Compound  Symmetry  Case  Functional  ΔEf [eV]
ScInN2  R-3m  neutral N vacancy (next to 6 In), 32-atom cell, from the pure elements  PET-MAD-S 1.6 (machine-learned potential)  1.63